r2SCAN+U run on LiLa4NiO8 in Cmmm finished: hole mass along the b-axis = 1.8 m_0, effective hole mass along the crystallographic c axis = 9.6 m_0, hole effective mass along a = 10 m_0
r2SCAN+U+rVV10 run on Tl3VCl7 in Cm finished: effective hole mass along the crystallographic c axis = 0.51 m_0, hole mass along the b-axis = 3.9 m_0, hole effective mass perpendicular to the bc plane = 12 m_0
r²SCAN run on CaZnOSe in Pca21 finished: effective hole mass along the crystallographic c axis = 0.91 m_0, hole effective mass along a = 2.2 m_0, hole mass along the b-axis = 31 m_0
r2SCAN+rVV10 run on Ge3As2Se6 in R-3m finished: hole effective mass in the ab plane = 0.21 m_0, effective hole mass along the crystallographic c axis = 2.8 m_0
r²SCAN run on CuCrTiS4 in Cm finished: effective mass of holes at 20° to the ab-plane normal = 0.29 m_0, hole mass along the b-axis = 0.66 m_0, m_h* (20° from a) = 3.3 m_0
r²SCAN run on SmTbY2N4 in P2/m finished: hole mass along the b-axis = 0.48 m_0, effective mass of holes in a direction inclined at 7° to [101] = 0.51 m_0, effective mass of holes in a direction inclined at 7° to [10−1] = 0.52 m_0
r2SCAN+rVV10 run on AgGa5Te8 in P-42m finished: hole effective mass in the ab plane = 0.52 m_0, effective hole mass along the crystallographic c axis = 5.1 m_0
r2SCAN+rVV10 run on C10H24Br2GeP2 in C2/c finished: effective mass of holes in the [101] direction = 6.4 m_0
r2SCAN+rVV10 run on C3H5N5 in P21/c finished: hole mass along the b-axis = 2.8 m_0, hole band mass in a direction inclined at 11° to [001] = 13 m_0, hole effective mass at 11° from the normal to the bc plane = 39 m_0
r²SCAN run on Ga2TaSbO8 in Cmmm finished: hole effective mass along a = 1.6 m_0, hole mass along the b-axis = 1.8 m_0, effective hole mass along the crystallographic c axis = 1.8 m_0
r²SCAN run on CaAgF6 in C2/m finished: effective mass of holes at 12° to the ab-plane normal = 1.5 m_0, hole mass along the b-axis = 5.2 m_0
r²SCAN run on Er2ZrS5 in Pnma finished: effective hole mass along the crystallographic c axis = 0.54 m_0, hole mass along the b-axis = 0.84 m_0, hole effective mass along a = 0.92 m_0
r2SCAN+rVV10 run on C17H14CuN5S in P-1 finished: hole effective mass at 19° from the normal to the bc plane = 20 m_0, hole band mass in a direction inclined at 8° to [001] = 39 m_0
r2SCAN+U run on MgCoO3 in Pnma finished: hole effective mass along a = 1.8 m_0, hole mass along the b-axis = 3.3 m_0, effective hole mass along the crystallographic c axis = 3.4 m_0
r2SCAN+rVV10 run on ordered Rb3As0.5P0.5 in P-6m2 finished: hole effective mass in the ab plane = 2.2 m_0, effective hole mass along the crystallographic c axis = 3.6 m_0
r²SCAN run on Y2MgGeO6 in R-3 finished: hole effective mass in the ab plane = 3.5 m_0, effective hole mass along the crystallographic c axis = 1.2 m_0